First-principles data

4H-SiC, boron incorporated on the carbon sublattice next to germanium incorporated on the silicon sublattice, 4H polytype, charge 0, spin 1/2, on the hexagonal site of Si and the quasi-cubic site of C, about C1 symmetry, nucleus: Si with 3 C at 1.87 to 1.90 Å and 1 B at 1.98 Å, 1.98 Å from the atom with the most spin
functional: PBEsol on HSE06 geometries
local spin population from Voronoi analysis: 0.069 electrons

InP, nitrogen incorporated on the phosphorus sublattice next to an indium vacancy, charge -2, spin 1/2, about Cs symmetry, nucleus: In with 4 P at 2.55 to 2.58 Å, 2.55 Å from the atom with the most spin
functional: hybrid DFT (HSE06)
local spin population from Voronoi analysis: 0.003 electrons
s contribution to the site's PAW-sphere spin magnetisation: -0.004 electrons
net p-electron spin within the atom's projector augmented-wave sphere: -0.007 electrons
d-projected spin magnetization within the atom's PAW sphere: 0.009 electrons

a-SiO$_{2}$ (4.1 OH/nm²), band of the O-H stretch of OH bonded to Hf (the lower in wavenumber of 2 such; one mode per cell) at the reacting site before the step O-H* + O-Hf(OH)3* → (O)2Hf(OH)2* + H2O (earlier: HfCl4 binds at O-H and loses Cl as HCl, then H2O replaces the grafted group's Cl with OH, releasing HCl (three times)), simulation cell of 1.5 nm²
functional: r2SCAN+rVV10
remark: not checked against measurements; one small patch, and a learned potential made the glass
IR intensity per cell with the field normal to the surface: 29 km/mol

ZnTe, manganese incorporated on the zinc sublattice, lowest-energy configuration for each charge state
functional: DFT (r2SCAN)
remark: not checked against measurements
relaxation volume ΔV$_{rel}$ of the 0 charge state: 6.0 Å3
biaxial strain coefficient of the formation energy, (001) plane, tensile strain positive, charge state q = 0: -17 meV/%
slope of defect formation energy vs. axial tensile strain, uniaxial stress in the [110] direction, q = 0: -9 meV/%